DFT results

- As• defect bonded to one each of Al, Ga and In near the Al2O3/In0.5Ga0.5As(001) (As-terminated) interface, 1.1 Å into the In0.5Ga0.5As from interface 1, the upper As-terminated (001) face of In0.5Ga0.5As against Al2O3, total charge -1, reaction: As-H + H in a bond of the channel → bare As + H2: hybrid DFT (HSE06) (remark: one path at one site in one model; the bonds that change differ from those named; the H2 is bound to the site; not checked against measurements) energy of the initial state relative to the neutral dangling bond alone, H2 in the gas and an electron at the conduction edge of In0.5Ga0.5As -0.55 eV, energy of the transition state relative to the neutral dangling bond alone, H2 in the gas and an electron at the conduction edge of In0.5Ga0.5As 0.60 eV